First-principles data

ordered NbAs0.5P0.5 (space group Imm2), (010)-oriented surface, 3.4 Å slab; PBEsol; average nearest-neighbor distance ⟨dNN⟩: 2.429 Å; vertical distance between the film's topmost and bottommost nuclei: 4.779 Å; minimum interatomic distance: 2.394 Å
Co2B (dicobalt boride) (space group I4/mcm), (101)-oriented surface, 8.0 Å slab; PBEsol; average nearest-neighbor distance ⟨dNN⟩: 2.046 Å; vertical distance between the film's topmost and bottommost nuclei: 6.717 Å; minimum interatomic distance: 2.007 Å
GaVC2 (space group P63mc), (11-20)-oriented surface, 6.6 Å slab; PBEsol; average nearest-neighbor distance ⟨dNN⟩: 1.889 Å; vertical distance between the film's topmost and bottommost nuclei: 5.293 Å; minimum interatomic distance: 1.817 Å
thortveitite-type scandium pyrosilicate, (110)-oriented surface, 15.4 Å slab; PBE; average nearest-neighbor distance ⟨dNN⟩: 1.720 Å; vertical distance between the film's topmost and bottommost nuclei: 14.44 Å; minimum interatomic distance: 1.622 Å
CoPd (space group C2/m), (001)-oriented surface, 17.5 Å slab; PBEsol; average nearest-neighbor distance ⟨dNN⟩: 2.498 Å; vertical distance between the film's topmost and bottommost nuclei: 16.07 Å; minimum interatomic distance: 2.431 Å
HfMoN2 (space group P-6m2), (11-20)-oriented surface, 5.5 Å slab; PBE; average nearest-neighbor distance ⟨dNN⟩: 2.106 Å; vertical distance between the film's topmost and bottommost nuclei: 4.402 Å; minimum interatomic distance: 2.018 Å
ordered MoSe0.5Te1.5 (space group Pm), sheet, layer count 2; PBE+D3(BJ); average nearest-neighbor distance ⟨dNN⟩: 2.658 Å; distance between the outermost atomic planes: 23.53 Å; mean interlayer distance: 13.12 Å
LaRhO3 (space group Pnma), (001) surface, 5.4 Å film; PBEsol; average nearest-neighbor distance ⟨dNN⟩: 2.063 Å; vertical distance between the film's topmost and bottommost nuclei: 4.486 Å; minimum interatomic distance: 1.989 Å
Al3PAsSb (space group P3m1), (11-20)-oriented surface, 8.2 Å slab; PBE; average nearest-neighbor distance ⟨dNN⟩: 2.446 Å; vertical distance between the film's topmost and bottommost nuclei: 7.305 Å; minimum interatomic distance: 2.343 Å
AlB2N3 (space group I-4m2), (100)-oriented surface, 8.1 Å slab; PBEsol; average nearest-neighbor distance ⟨dNN⟩: 1.588 Å; vertical distance between the film's topmost and bottommost nuclei: 6.965 Å; minimum interatomic distance: 1.492 Å
γ-TaNO, (110)-oriented surface, 11.1 Å slab; PBEsol; average nearest-neighbor distance ⟨dNN⟩: 1.908 Å; vertical distance between the film's topmost and bottommost nuclei: 10.14 Å; minimum interatomic distance: 1.847 Å
CsGeBr2Cl (space group Cm), (010)-oriented surface, 4.0 Å slab; r²SCAN; average nearest-neighbor distance ⟨dNN⟩: 2.642 Å; vertical distance between the film's topmost and bottommost nuclei: 3.683 Å; minimum interatomic distance: 2.319 Å
VTaC2 (space group P4/mmm), (110)-oriented surface, 8.7 Å slab; PBE; average nearest-neighbor distance ⟨dNN⟩: 2.076 Å; vertical distance between the film's topmost and bottommost nuclei: 6.641 Å; minimum interatomic distance: 1.939 Å
Pt2Al3 (space group P-3m1), (10-10)-oriented surface, 10.9 Å slab; PBEsol; average nearest-neighbor distance ⟨dNN⟩: 2.483 Å; vertical distance between the film's topmost and bottommost nuclei: 9.493 Å; minimum interatomic distance: 2.439 Å
ordered Cd0.5Zn0.5O (space group R3m), (11-20)-oriented surface, 6.7 Å slab; PBEsol; average nearest-neighbor distance ⟨dNN⟩: 1.960 Å; vertical distance between the film's topmost and bottommost nuclei: 5.478 Å; minimum interatomic distance: 1.859 Å
TiWN (space group P3m1), (11-20) surface, 6.0 Å film; PBE; average nearest-neighbor distance ⟨dNN⟩: 2.016 Å; vertical distance between the film's topmost and bottommost nuclei: 4.405 Å; minimum interatomic distance: 1.984 Å
Ru (ruthenium metal), (10-10) film, around 9 angstroms thick, outermost ruthenium swapped out for platinum; PBE; average nearest-neighbor distance ⟨dNN⟩: 2.642 Å; distance between the outermost atomic planes: 7.735 Å; nearest-neighbor distance between a substituted site and the rest of the film: 2.643 Å
Ti2N2O (space group Cmc21), (110)-oriented surface, 15.6 Å slab; PBE (remark: doubtful: the cells may differ in a second way, such as a distortion that only some of them made, so their differences needn't come from the stated change); average nearest-neighbor distance ⟨dNN⟩: 1.869 Å; vertical distance between the film's topmost and bottommost nuclei: 12.36 Å; minimum interatomic distance: 1.796 Å
ordered W0.5Mo0.5GeSi (space group C2/m), (100)-oriented surface, 16.2 Å slab; PBE; average nearest-neighbor distance ⟨dNN⟩: 2.626 Å; vertical distance between the film's topmost and bottommost nuclei: 15.04 Å; minimum interatomic distance: 2.529 Å
ordered Sn0.5Si0.5O2 (space group P21212), (010)-oriented surface, 9.8 Å slab; r²SCAN; average nearest-neighbor distance ⟨dNN⟩: 1.759 Å; vertical distance between the film's topmost and bottommost nuclei: 9.325 Å; minimum interatomic distance: 1.620 Å
Be3ZnS2Se2 (space group R3m), (11-20) surface, 5.4 Å film; PBEsol; average nearest-neighbor distance ⟨dNN⟩: 2.122 Å; vertical distance between the film's topmost and bottommost nuclei: 4.401 Å; minimum interatomic distance: 2.016 Å
α-quartz silicon dioxide, (0001)-oriented surface, 7.3 Å slab; PBEsol; average nearest-neighbor distance ⟨dNN⟩: 1.587 Å; vertical distance between the film's topmost and bottommost nuclei: 6.448 Å; minimum interatomic distance: 1.520 Å
ordered Hf0.5Zr0.5MoC2 (space group C2/m), (010)-oriented surface, 4.7 Å slab; PBEsol; average nearest-neighbor distance ⟨dNN⟩: 2.107 Å; vertical distance between the film's topmost and bottommost nuclei: 3.198 Å; minimum interatomic distance: 2.040 Å
RhGe (rhodium monogermanide), (001) film, around 10 angstroms thick, outermost germanium swapped out for arsenic; PBE; average nearest-neighbor distance ⟨dNN⟩: 2.475 Å; distance between the outermost atomic planes: 8.753 Å; nearest-neighbor distance between a substituted site and the rest of the film: 2.467 Å
InScO3 (space group R3c), (11-20)-oriented surface, 10.8 Å slab; PBEsol; average nearest-neighbor distance ⟨dNN⟩: 2.045 Å; vertical distance between the film's topmost and bottommost nuclei: 10.03 Å; minimum interatomic distance: 1.909 Å
GeC5Si2 (space group Cm), (010) surface, 7.5 Å film; r²SCAN; average nearest-neighbor distance ⟨dNN⟩: 1.677 Å; vertical distance between the film's topmost and bottommost nuclei: 6.163 Å; minimum interatomic distance: 1.435 Å
h-tungstic oxide (space group P6/mmm), (11-20)-oriented surface, 8.7 Å slab; PBE; average nearest-neighbor distance ⟨dNN⟩: 1.920 Å; vertical distance between the film's topmost and bottommost nuclei: 6.947 Å; minimum interatomic distance: 1.857 Å
PdNi2 (space group P-3m1), (11-20) surface, 5.2 Å film; PBEsol; average nearest-neighbor distance ⟨dNN⟩: 2.399 Å; vertical distance between the film's topmost and bottommost nuclei: 4.121 Å; minimum interatomic distance: 2.331 Å
TiSiGe (space group P2/c), (001)-oriented surface, 9.0 Å slab; PBEsol; average nearest-neighbor distance ⟨dNN⟩: 2.523 Å; vertical distance between the film's topmost and bottommost nuclei: 8.142 Å; minimum interatomic distance: 2.441 Å
WMo2Si6 (space group C222), (001)-oriented surface, 6.6 Å slab; PBEsol; average nearest-neighbor distance ⟨dNN⟩: 2.518 Å; vertical distance between the film's topmost and bottommost nuclei: 4.463 Å; minimum interatomic distance: 2.439 Å
InS (indium(II) sulfide) (space group R3m), sheet, layer count 4; PBE+D3(BJ); average nearest-neighbor distance ⟨dNN⟩: 2.536 Å; distance between the outermost atomic planes: 29.25 Å; mean interlayer distance: 8.026 Å
WSeTe (space group P63mc), sheet, layer count 3; rev-vdW-DF2; average nearest-neighbor distance ⟨dNN⟩: 2.616 Å; distance between the outermost atomic planes: 17.12 Å; mean interlayer distance: 6.805 Å